polar o-phase (Pca21) HfO2 (001) film with 6 layers of metal ions and vacuum on both sides, polar axis [001], (1×2) slab, 2 OH⁻/H⁺ adsorbed on the positive/negative faces and 1 Hf-site Si per 52 Å² cell, dopants in the first cation layer of the negatively polarized face; one-shot HSE06 on r2SCAN+rVV10 orbitals and geometries (remark: not checked against measurements; includes a lasting rearrangement of the host; sensitive to the arrangement of H; the k-mesh can miss a band edge); ionization energy (IE) of the surface toward which the polarization points 7.59 eV; ionisation energy I of the surface with negative bound charge 8.00 eV; electron affinity of the positive polar surface 1.99 eV; Eea (negatively polarised face) 2.39 eV; computed band gap Eg (counting any surface states) 5.60 eV